Computed values

rVV10 gives a sheet of InGaS2Se [Cmc21] (2 layers) an IP of 6.43 eV.
DFT-r2SCAN predicts that BaI4 [P-1] (remark: doubtful) has a m_e* of 1.85 m0.
DFT-PBEsol predicts that the Co4TaTi5 (110) surface [P4/mmm] (8.3 Å thick film) has a net magnetization of 0.02 μB/atom.
WC gives the (001) surface of α-Rb2Te [Pnma] (10.9 Å film) an electron affinity χ of 0.90 eV. Experiment gives Rb2Te (phase not stated) an electron affinity of 0.5 eV.
DFT-PBEsol predicts that Au2NiZn2 [C2/m] has a density of states within about 0.2 eV of the Fermi energy of 0.427 states/eV per atom.
r²SCAN+SOC predicts that Hf4Ir3Zn [I4/mmm] has a density of states within about 0.4 eV of the Fermi energy of 0.508 states/eV per atom.
DFT-r2SCAN predicts that neutral Ni_Ag in AgAl4Ni3 [P4/mmm] (supercell of 32 atoms) has a density of states within about 0.4 eV of the Fermi energy of 0.379 states/eV per atom.
HSE03 predicts that the GeNi3Rh4 (100) surface [I4/mmm] (5.7 Å thick film) (remark: doubtful) has a workfunction of 4.79 eV.
r²SCAN+D3(BJ) gives neutral S_W (next to 4 S and 2 Se) in S3SeW2 [Pc] (supercell of 48 atoms) an average outward relaxation of the first-neighbor shell around the defect of 0.058 Å and a displacement d_max of the most displaced host atom of 0.124 Å.
DFT-HSE06 predicts that Al3GaGe2O10 [Cm] has a computed E_gap of 5.67 eV.
HLE16 gives Ga2Al3Sb5 [I-4m2] a computed max. energy gap near E_F of 0.752 eV and a computed energy of the lowest unoccupied state relative to the highest occupied state of 0.752 eV.
MACE-MPA-0 (machine-learned potential) gives the (11-20) surface of Hf4C3 [R-3m] (6.5 Å film) a surface formation energy of 2.59 J/m².